DFT results

crystal  symmetry  case  theory  CBM depth below vacuum [eV]
Bi₃TaO₇(110) surface  C222₁  half a layer of O termination above Bi, Bi, half a layer of O and O, from the bulk band edges  HSE06  2.2
ordered ZnTe₀.₂₅Se₀.₇₅(112̄0) surface  R3m  Zn₄TeSe₃ termination above Zn₄TeSe₃, from the bulk band edges  r2SCAN+rVV10  4.2
V₂O₃(011) surface  Iba2  O termination above VO, O and 2 V, from the bulk band edges  r2SCAN+U  3.3
Cu₄SnP₁₀(112̄0) surface  R3m  half a layer of Cu₂P₆ termination above Cu₂SnP₄, from the bulk band edges  HSE06  5.0
SrBi₂O₆(101̄0) surface  P6₃/mcm  half a layer of SrO₂ termination above Bi, from the bulk band edges  r2SCAN  5.9
Cu₂CdGeSe₃S(010) surface  Cm  half a layer of CuSe termination above CdGeSeS, from the bulk band edges  HSE06  5.0
Ba3SrNb2O9  P63/m  (10-10) surface, ending in 2 Ba (out of Ba2Nb2) over 2 O, O, O, 2 Nb (out of Ba2Nb2) and 2 O, from the bulk band edges  HSE06  -0.4
Ti₃Pt₄Bi₂Sb₂(110) surface  I4̄2m  Pt termination above Ti₂Bi₂, from the bulk band edges  HSE06  3.5